HSE run on TaLiO3, O vacancy diffusion, rhombohedral, q=+2 (remark: not checked against measurements) finished: migration barrier (one hop, over the second shortest distance, 2.79 Å) = 1.11 eV